Computed values

SiCl adsorbed on the (010) surface of NiSi with mixed Ni/Si termination (lattice parameters b < a < c) / rev-vdW-DF2 / shortest Si–Ni bond length between adsorbate and surface: 2.28 angstrom / shortest bond from adsorbate Si to surface Si: 2.40 angstrom / silicon–chlorine bond length in the adsorbate: 2.08 angstrom